Calculated properties

BaSb2 in P2_1/m was studied in GGA-PBE, where its smallest first-neighbour distance of barium equals 3.562 Å and its longest center-to-vertex distance in the Ba coordination polyhedron equals 4.559 Å. monoclinic BaBiO3 in C2/m was studied in r²SCAN (remark: doubtful), where its smallest first-neighbour distance of barium equals 2.696 Å and its longest center-to-vertex distance in the Ba coordination polyhedron equals 2.837 Å. BaPI in Cc was studied in GGA-PBEsol, where its smallest first-neighbour distance of barium equals 3.316 Å and its longest center-to-vertex distance in the Ba coordination polyhedron equals 3.472 Å. Within DFT-LDA, Ba2BiTaO6 in I4/m (uniaxial strain ε = +2.4% along [001]) (remark: doubtful) is found to have a smallest first-neighbour distance of barium of 2.718 Å. Within GGA-PBE, Ba3Cd2Sb4 in C2/m is found to have a smallest first-neighbour distance of barium of 3.484 Å and a longest center-to-vertex distance in the Ba coordination polyhedron of 3.834 Å. Within GGA-PBE, Ba2LaNbO6 in C2/m is found to have a smallest first-neighbour distance of barium of 2.732 Å and a longest center-to-vertex distance in the Ba coordination polyhedron of 2.855 Å. BaCaHf2O6 in Pm was studied in GGA-PBEsol, where its smallest first-neighbour distance of barium equals 2.809 Å and its longest center-to-vertex distance in the Ba coordination polyhedron equals 3.082 Å. Within GGA-PBE, Ba2HfS4 in I4/mmm (+1.5% biaxial strain in the (100) plane, other dimensions held) (remark: doubtful) is found to have a smallest first-neighbour distance of barium of 3.151 Å. Within r²SCAN, BaSnF6 in R-3 (remark: doubtful) is found to have a smallest first-neighbour distance of barium of 2.787 Å. Ba2Bi2O2Se3 in C2/m was studied in GGA-PBEsol, where its smallest first-neighbour distance of barium equals 2.596 Å and its longest center-to-vertex distance in the Ba coordination polyhedron equals 2.625 Å.